| crystal | system | theory | length of the In–P bond to the leaving group [Å] |
|---|---|---|---|
| third intermediate in the aqueous oxidation of the In-P bond of In(OH)2(H2O)-PH2 (a cluster model of InP) by H2O2 | 1 further explicit water, etchant at 1 mol/L, multistep oxidation; at this point: with the bond whole and a new group other than water on the metal after the oxidant has split | B3LYP-D4/C-PCM | 2.604 |